* YBiSe3 [P21/m], Zr on Y's site: DFT-HSE06 (0/+1) level relative to the valence band maximum 1.78 eV, (0/+1) level's depth below the conduction band minimum 0.14 eV